[r2SCAN meta-GGA] Mg2NiAu4 (I4/mmm, tetragonal): (ρλ)_max (worst transport axis) = 20.6 ×10⁻¹⁶ Ω m²